We ran HSE06 ΔSCF on r2SCAN+rVV10 geometries on a C atom (in a molecule with no bond to the surface; bonded to 3 H and C; one of 3 alike) of intact adsorbed NEt3 on non-crystalline SiO2 carrying 4.1 OH per nm² of surface (adsorption density 0.69 nm⁻²) (remark: its lab check passed, but had no case like this; one small patch, and a learned potential made the glass; the surface is metastable, as it has a lower form; at best metastable, as a reacted form is lower) and found that its carbon 1s ionisation energy referred to the adsorbate-free surface's vacuum level after calibration against a single measured line is 290.37 eV.